Simulation summary

Cl adatom on clean RuAl(110), coverage of 1.00 × 10¹⁴ cm⁻² / r2SCAN+rVV10 (remark: this method missed its lab check) / adsorption energy (negative if bound): -3.80 eV / adsorption energy per half Cl2 molecule consumed, free Cl2 as reference: -2.49 eV
bare Si(100), with buckled dimers (p(2×2)), intact adsorbed Mo(CO)6, coverage 0.85 per nm² / r2SCAN on r2SCAN+rVV10 geometries (remark: at best metastable, as a reacted form is lower) / vacuum level (VL) shift due to the adsorbate, referenced to the adsorbate-free surface: -0.17 eV
hexafluorobutadiene adsorbed on bare AlN(10-10), coverage 1.08 per nm², reacted: split into 3 × F (on Al) and C4F3 (on Al and N), 3 C-F bonds opened / rev-vdW-DF2//r2SCAN+rVV10 (remark: not checked against measurements; other products may be lower) / energy of reactive adsorption from the gas phase, negative for exothermic adsorption: -9.08 eV
clean Mo(110), reaction Mo(CO)6 → Mo(CO)5* + CO* at a full inhibitor layer of 1,2,4-triazole (bound by triazole → C2H3N3*; 2.6 per nm²), 10 Pa gas pressure, 1.54 nm² cell / transition-state theory on optB88-vdW//r2SCAN+rVV10 (remark: not checked against measurements; from a constrained structure, not a true saddle; other bonds change too; the inhibitors move aside, over an unknown barrier; the top may be a constrained point on the way into the layer; with estimated vibrations) / log10(k_rev/s⁻¹) at 250 °C: 0.7
an O vacancy near the interface of amorphous HfO2 on amorphous InGaZnO4, 1.4 Å into the amorphous InGaZnO4 from interface 1, at a site bonded to 1 Ga + 2 Zn / HSE06 (remark: one site in one model; shallow levels aren't counted; includes a wider rearrangement of the stack; a lower structure may be missing) / most stable charge state over the full EF range of the a-InGaZnO4 bandgap: 2 e
reaction Al(iPr-amd)Cl* → Al(iPr-amd)* + Cl* on Al/Co-terminated CoAl(110), iPr-amd: N,N'-diisopropylacetamidinate / rev-vdW-DF2 (remark: this method puts whole depositions too far uphill; the program warned about an electronic state) / energy change of the surface reaction, each species adsorbed on its own: -0.14 eV
formation of the B(NH2)⁺/F⁻ ion pair in electron collisions with free BF(NH2) molecules / B2GP-PLYP-D3(BJ)//ωB97X-D3(BJ) (remark: not checked against measurements) / thermodynamic energy threshold E_thr at 0 K: 11.13 eV
amorphous mixed oxide of indium, gallium and zinc in the atomic proportions 4:2:3, O atom (bonded to 3 In and 1 Zn; 2.89 Å from the defect) at an O vacancy holding one H (charge +1; as H on metal; the missing O was bonded to 1 In, 1 Ga and 1 Zn; nearest metals Ga at 1.8 Å, In at 2.1 Å, Zn at 2.4 Å, In at 3.2 Å and Zn at 3.3 Å) / HSE06 on r2SCAN geometries (remark: such values missed their lab check; a learned potential made the glass) / oxygen-17 quadrupolar coupling C_Q: -1.42 MHz